interstitial H near the interface of h-BN on monolayer MoS2, 3.6 Å into the h-BN from interface 2, bonded to 1 N at charge +1, bonded to 2 B at charge -1, Fermi level at the VBM of monolayer MoS2, against H2 molecules by HSE06+D3(BJ) (remark: one site in one model; not converged with the cell's size; not checked against measurements) => E^f (q = 0) 2.62 eV, E^f (q = -1) 4.46 eV
N vacancy near the interface of SiO2 on Si3N4, d = 0.7 Å into a-Si3N4 from interface 1, 3 Si nearest neighbors, EF − EV(a-Si3N4) = 0, N2-molecule chemical potential by HISS (remark: one site in one model; the defect moves or rebonds away from this site; not checked against measurements) => E^f (q = +1) 0.99 eV
CHNH adsorbed on N-terminated ε-TaN(10-11) by RPBE//rev-vdW-DF2 (remark: the same calculation in rev-vdW-DF2 missed its lab check) => formation energy referenced to gas-phase CH4, NH3 and H2 0.29 eV
adsorbed H atom on F-precovered Rh(111), F precoverage 13.9 × 10¹⁴ cm⁻², cell cross-section 1.01 nm^2 by r2SCAN+rVV10//rev-vdW-DF2 (remark: the same calculation in rev-vdW-DF2 missed its lab check on clean surfaces; an adsorbed atom has sunk below the surface; the slab's lower magnetic state isn't used) => ΔE_form, H2(g) reference 0.26 eV, ΔE_ads relative to the clean surface (positive = weaker adsorption) 0.90 eV